Simulation summary

monolayer H-MoTe2 on a polar monolayer of α-In2Se3, 2×2 on √3×√3 cells, rotated by 30°, the polar layer strained to fit, as the polar layer's dipole switches from away from H-MoTe2 to toward it | rev-vdW-DF2 (remark: not checked against measurements; rough, as the gap is nearly or fully closed; sensitive to the choice of valence shells) | change in energy: 1.83 meV/Å²
fluorinated anatase TiO2(101), with 5.2 terminal F and 5.2 bridging F per nm², O atom (bonded to C, and to Ti of the surface) of intact adsorbed acetic acid, coverage 0.86 per nm² | HSE06 ΔSCF on r²SCAN+rVV10 geometries (remark: its lab check passed, but had no case like this) | core-level O 1s binding energy (from the vacuum level of the adsorbate-free surface, calibrated to one measured line): 539.17 eV | core-level O 1s binding-energy shift (relative to the substrate's own line): 1.64 eV
a-GaZnO (Ga:Zn = 5:1), Ga atom (bonded to 4 O at 1.84 to 1.88 Å), no defects, quench #5 | r²SCAN (remark: such values missed their lab check; a learned potential made the glass) | quadrupole coupling C_Q of ⁷¹Ga: -11.2 MHz | field-gradient asymmetry η: 0.66
a-In–Ga–Zn–O with cation ratio In:Ga:Zn = 1:3:2, O atom (neighbours Ga at 1.78 Å (which has 4 O), In at 2.04 Å (5 O), In at 2.13 Å (5 O)), melt-quench model no. 8, without defects, 1 eV smearing, energy calibration from the experimental ZnO peak position | r²SCAN with half a core hole (remark: not checked against measurements; a learned potential made the glass) | peak cross-section of the O K-edge absorption (1st of 2 peaks): 0.79 Mb | peak cross-section of the O K-edge absorption (2nd of 2 peaks): 1.22 Mb
monoclinic hafnium(IV) oxide in P21/c, No. 14, tungsten-for-hafnium substitution adjacent to a strontium-for-hafnium substitution (W_{Hf}–Sr_{Hf}), charge -1, spin 1/2, about C1 symmetry, nucleus: Hf with 7 O at 2.03 to 2.24 Å, 3.55 Å from the atom with the most spin | r²SCAN on HSE06 geometries | net spin on the atom (in its Voronoi cell): 0.001 electrons
GaAs (F-43m) with Zr on 6.25% of the Ga sites (1.4×10²¹ cm⁻³), periodic array of neutral dopants, at the undoped r2SCAN lattice, no spin-orbit coupling | HSE06 on r²SCAN geometries (remark: not checked against measurements) | magnetic moment per dopant: 1 μB | magnetic moment on Zr: 0.51 μB | magnetic moment on Zr's neighbors: -0.05 μB
pre-reaction complex of the gas-phase protolysis Hf(OH)3Cl + H2O → Hf(OH)4 + HCl, S = 0 | ωB97M-V//ωB97X-D3(BJ) (remark: not checked against measurements) | enthalpy at 298 K relative to the separated reactants: -56.7 kJ/mol
surface-hydroxylated α-Al2O3(0001) with bridge-bonded OH at an areal density of 15.3 nm⁻², band of the bend of CH bonded to two C and Ru (the 4th highest in wavenumber of 5 such; 2 modes per cell) at the reacting site after the step O-H* + RuCp2 → O-Ru(C5H5)* + CpH, 1.4 nm² supercell | GGA-PBEsol (remark: not checked against measurements; the product may have lower forms) | infrared intensity (per cell, field normal to the surface): 3.9 km/mol